DFT results

According to DD-RSH-CAM, the Pd interstitial (Pd_i) in carbon (Fd-3m, cubic) (remark: a lower state may be missing; not converged with the cell's size; less sure for a partly filled d or f shell; this method missed its lab check) has a transition level above valence band (+2/+1) of 0.61 eV, a transition level below conduction band (+2/+1) of 4.94 eV, a transition level above valence band (+1/0) of 1.34 eV, a transition level below conduction band (+1/0) of 4.22 eV, a transition level above valence band (0/-1) of 3.36 eV and a transition level below conduction band (0/-1) of 2.19 eV. At the RPBE ΔSCF on r²SCAN+rVV10 geometries level, a Cl atom (bonded to Al, and to Rh of the surface) of intact adsorbed AlMe2Cl on clean Rh(111) surface (surface coverage 1.01 nm⁻²) (remark: its lab check passed, but had no case like this; partly dissociated, with a bond stretched by over 18%; at best metastable, as a reacted form is lower) shows a core-level Cl 2p3/2 binding energy (from the Fermi level, calibrated to one measured line) of 198.54 eV.